Simulation summary

DFT (PBEsol) predicts that interstitial B in CoNi7Si8 in P-1 has a binding energy of a single interstitial B atom of -1.53 eV, a relaxation volume of one B interstitial of 4.5 Å3 and a Δμ$_{tot}$ of the cell upon incorporation of a single B atom of 0.00 Bohr magnetons. DFT (r2SCAN) gives the boron interstitial in TaHfC$_{2}$ in R$\bar{3}$m a binding energy of a single interstitial B atom of -3.03 eV, a relaxation volume of one B interstitial of 7.9 Å3 and a Δμ$_{tot}$ of the cell upon incorporation of a single B atom of 0.00 Bohr magnetons. DFT (r2SCAN) predicts that the boron interstitial in Ti$_{2}$HfC$_{2}$ in R$\bar{3}$m has a binding energy of a single interstitial B atom of 1.29 eV, a relaxation volume of one B interstitial of 1.4 Å3 and a Δμ$_{tot}$ of the cell upon incorporation of a single B atom of 2.25 Bohr magnetons. r2SCAN+U predicts that the boron interstitial in Fe$_{4}$La$_{2}$Ba$_{6}$O$_{15}$ in Cc has a binding energy of a single interstitial B atom of 0.72 eV, a relaxation volume of one B interstitial of 25.8 Å3 and a Δμ$_{tot}$ of the cell upon incorporation of a single B atom of 1 Bohr magnetons. DFT (r2SCAN) predicts that the boron interstitial in hexagonal perovskite Ru$_{2}$CaBa$_{3}$O$_{9}$ has a binding energy of a single interstitial B atom of 1.66 eV, a relaxation volume of one B interstitial of 14.9 Å3 and a Δμ$_{tot}$ of the cell upon incorporation of a single B atom of 1 Bohr magnetons. DFT (r2SCAN) predicts that interstitial B in Ba2Nb5O9 in P4/mmm has a binding energy of a single interstitial B atom of -0.36 eV, a relaxation volume of one B interstitial of 10.0 Å3 and a Δμ$_{tot}$ of the cell upon incorporation of a single B atom of 0.00 Bohr magnetons. DFT (r2SCAN) gives interstitial B in Al5Ge in Cmmm a binding energy of a single interstitial B atom of -1.06 eV, a relaxation volume of one B interstitial of 11.1 Å3 and a Δμ$_{tot}$ of the cell upon incorporation of a single B atom of 0.00 Bohr magnetons. DFT (r2SCAN) predicts that the boron interstitial in Ru$_{3}$Ta in P$\bar{6}$m2 has a binding energy of a single interstitial B atom of 0.08 eV, a relaxation volume of one B interstitial of 8.3 Å3 and a Δμ$_{tot}$ of the cell upon incorporation of a single B atom of 0.00 Bohr magnetons. DFT (r2SCAN) gives the boron interstitial in SnPd$_{6}$Sb in P4/mmm a binding energy of a single interstitial B atom of -0.39 eV, a relaxation volume of one B interstitial of 19.4 Å3 and a Δμ$_{tot}$ of the cell upon incorporation of a single B atom of 0.00 Bohr magnetons. r2SCAN+rVV10 predicts that the boron interstitial in CdHg$_{2}$Se$_{3}$ in Cc (remark: with one Hg atom pushed out of its site) has a binding energy of a single interstitial B atom of -1.96 eV and a relaxation volume of one B interstitial of -4.6 Å3. DFT (r2SCAN) gives the boron interstitial in GaTi$_{6}$C in R$\bar{3}$ a binding energy of a single interstitial B atom of 0.32 eV, a relaxation volume of one B interstitial of 7.8 Å3 and a Δμ$_{tot}$ of the cell upon incorporation of a single B atom of -1.16 Bohr magnetons. DFT (PBEsol) predicts that the boron interstitial in ZrHf$_{12}$N$_{7}$ in R$\bar{3}$ has a binding energy of a single interstitial B atom of 1.63 eV, a relaxation volume of one B interstitial of 5.6 Å3 and a Δμ$_{tot}$ of the cell upon incorporation of a single B atom of 0.00 Bohr magnetons. DFT (r2SCAN) gives the boron interstitial in Sn$_{4}$Pd$_{3}$ in C2/m a binding energy of a single interstitial B atom of -2.19 eV, a relaxation volume of one B interstitial of 10.1 Å3 and a Δμ$_{tot}$ of the cell upon incorporation of a single B atom of 0.00 Bohr magnetons. DFT (r2SCAN) predicts that interstitial B in Mn2Fe7 in P-3m1 has a binding energy of a single interstitial B atom of -0.33 eV, a relaxation volume of one B interstitial of 5.4 Å3 and a Δμ$_{tot}$ of the cell upon incorporation of a single B atom of -1.54 Bohr magnetons. DFT (r2SCAN) gives the boron interstitial in NbHfC in Pmn2$_{1}$ a binding energy of a single interstitial B atom of 0.72 eV, a relaxation volume of one B interstitial of 2.5 Å3 and a Δμ$_{tot}$ of the cell upon incorporation of a single B atom of 0.00 Bohr magnetons. r2SCAN+rVV10 gives interstitial B in In2Se2S in I41md a binding energy of a single interstitial B atom of -1.87 eV, a relaxation volume of one B interstitial of 1.5 Å3 and a Δμ$_{tot}$ of the cell upon incorporation of a single B atom of 1 Bohr magnetons. DFT (r2SCAN) predicts that the boron interstitial in Zr$_{2}$Hf$_{2}$O in P4/mmm has a binding energy of a single interstitial B atom of 0.79 eV, a relaxation volume of one B interstitial of 7.5 Å3 and a Δμ$_{tot}$ of the cell upon incorporation of a single B atom of 0.00 Bohr magnetons. DFT (r2SCAN) predicts that the boron interstitial in Bi$_{4}$InPd$_{15}$ in P4/mmm has a binding energy of a single interstitial B atom of -0.02 eV, a relaxation volume of one B interstitial of 10.0 Å3 and a Δμ$_{tot}$ of the cell upon incorporation of a single B atom of 0.00 Bohr magnetons. DFT (r2SCAN) gives the boron interstitial in Zr$_{5}$HfN$_{5}$ in C2/m a binding energy of a single interstitial B atom of 1.51 eV, a relaxation volume of one B interstitial of 4.5 Å3 and a Δμ$_{tot}$ of the cell upon incorporation of a single B atom of 0.00 Bohr magnetons. DFT (r2SCAN) gives the boron interstitial in InZr$_{3}$N in Cmcm a binding energy of a single interstitial B atom of -0.75 eV, a relaxation volume of one B interstitial of 7.6 Å3 and a Δμ$_{tot}$ of the cell upon incorporation of a single B atom of 0.00 Bohr magnetons. r2SCAN+rVV10 predicts that the boron interstitial in PbTe$_{3}$ in P4/mmm has a binding energy of a single interstitial B atom of -1.19 eV, a relaxation volume of one B interstitial of 74.7 Å3 and a Δμ$_{tot}$ of the cell upon incorporation of a single B atom of 0.00 Bohr magnetons. r2SCAN+rVV10 gives the boron interstitial in Cd$_{2}$MgSe$_{2}$S in Cmc2$_{1}$ a binding energy of a single interstitial B atom of -3.85 eV, a relaxation volume of one B interstitial of 21.0 Å3 and a Δμ$_{tot}$ of the cell upon incorporation of a single B atom of 1 Bohr magnetons. DFT (r2SCAN) predicts that the boron interstitial in Al$_{3}$Co in C2/m (remark: with the framework broken) has a binding energy of a single interstitial B atom of -0.99 eV. DFT (r2SCAN) predicts that the boron interstitial in W$_{5}$Nb in Cmmm has a binding energy of a single interstitial B atom of -1.53 eV, a relaxation volume of one B interstitial of 10.6 Å3 and a Δμ$_{tot}$ of the cell upon incorporation of a single B atom of 0.00 Bohr magnetons. MS2 gives the boron interstitial in Ru$_{7}$Mo in P$\bar{6}$m2 a binding energy of a single interstitial B atom of -0.66 eV, a relaxation volume of one B interstitial of 8.3 Å3 and a Δμ$_{tot}$ of the cell upon incorporation of a single B atom of 0.00 Bohr magnetons. DFT (r2SCAN) predicts that interstitial B in Sr3W2O9 in C2/c has a binding energy of a single interstitial B atom of -1.42 eV, a relaxation volume of one B interstitial of 13.4 Å3 and a Δμ$_{tot}$ of the cell upon incorporation of a single B atom of 2.98 Bohr magnetons. DFT (r2SCAN) predicts that the boron interstitial in PtAs in P$\bar{3}$m1 has a binding energy of a single interstitial B atom of -0.82 eV, a relaxation volume of one B interstitial of 6.8 Å3 and a Δμ$_{tot}$ of the cell upon incorporation of a single B atom of 0.00 Bohr magnetons. r2SCAN+rVV10 predicts that interstitial B in Ag2BeSnTe4 in I-42m (remark: with the framework broken) has a binding energy of a single interstitial B atom of -2.43 eV. DFT (r2SCAN) predicts that the boron interstitial in Pt$_{6}$PdSc in P4/mmm has a binding energy of a single interstitial B atom of 0.73 eV, a relaxation volume of one B interstitial of 10.2 Å3 and a Δμ$_{tot}$ of the cell upon incorporation of a single B atom of 0.00 Bohr magnetons. r2SCAN+U predicts that the boron interstitial in MnCo$_{4}$Ba$_{5}$O$_{14}$ in P2$_{1}$ has a binding energy of a single interstitial B atom of 5.55 eV, a relaxation volume of one B interstitial of 17.3 Å3 and a Δμ$_{tot}$ of the cell upon incorporation of a single B atom of -3 Bohr magnetons. DFT (r2SCAN) gives the boron interstitial in Sc$_{8}$C$_{4}$N in R$\bar{3}$m a binding energy of a single interstitial B atom of 0.23 eV, a relaxation volume of one B interstitial of 6.1 Å3 and a Δμ$_{tot}$ of the cell upon incorporation of a single B atom of -3.21 Bohr magnetons. DFT (r2SCAN) gives the boron interstitial in ZnTi$_{3}$N in Cmcm a binding energy of a single interstitial B atom of -0.67 eV, a relaxation volume of one B interstitial of 8.6 Å3 and a Δμ$_{tot}$ of the cell upon incorporation of a single B atom of 0.00 Bohr magnetons.